Crystal, Symmetry, Theory, Result
LaPdZn6, P4/mmm, DFT-r2SCAN, imaginary part of the interband dielectric function at 0.5 eV 100; imaginary part of the interband dielectric function at 0.75 eV 73; imaginary part of the interband dielectric function at 1 eV 47; imaginary part of the interband dielectric function at 1.25 eV 40; imaginary part of the interband dielectric function at 1.5 eV 32; imaginary part of the interband dielectric function at 2 eV 17
Y8PTe4Se3, R-3m, r2SCAN+rVV10, imaginary part of the interband dielectric function at 0.5 eV 61; imaginary part of the interband dielectric function at 0.75 eV 24; imaginary part of the interband dielectric function at 1 eV 13; imaginary part of the interband dielectric function at 1.25 eV 11; imaginary part of the interband dielectric function at 1.5 eV 15; imaginary part of the interband dielectric function at 2 eV 7.0
strontium tungsten nitride Sr3WN3, P6_3/m, DFT-r2SCAN, imaginary part of the interband dielectric function at 3 eV 4.0; imaginary part of the interband dielectric function at 5 eV 4.5
strontium zinc gallium germanide Sr2Zn3GaGe4, P-4m2, DFT-r2SCAN, imaginary part of the interband dielectric function at 3 eV 20; imaginary part of the interband dielectric function at 5 eV 6.9
Sr2RhSn2, C2/m, DFT-r2SCAN, imaginary part of the interband dielectric function at 3 eV 6.8; imaginary part of the interband dielectric function at 5 eV 5.1
MoGa2 intermetallic, Cmcm, DFT-r2SCAN, imaginary part of the interband dielectric function at 3 eV 18; imaginary part of the interband dielectric function at 5 eV 19
BaAuSn intermetallic, Imm2, DFT-r2SCAN, imaginary part of the interband dielectric function at 0.5 eV 18; imaginary part of the interband dielectric function at 0.75 eV 20; imaginary part of the interband dielectric function at 1 eV 18; imaginary part of the interband dielectric function at 1.25 eV 18; imaginary part of the interband dielectric function at 1.5 eV 18; imaginary part of the interband dielectric function at 2 eV 21
LaZn intermetallic, Pnma, DFT-r2SCAN, imaginary part of the interband dielectric function at 0.5 eV 42; imaginary part of the interband dielectric function at 0.75 eV 34; imaginary part of the interband dielectric function at 1 eV 34; imaginary part of the interband dielectric function at 1.25 eV 35; imaginary part of the interband dielectric function at 1.5 eV 34; imaginary part of the interband dielectric function at 2 eV 27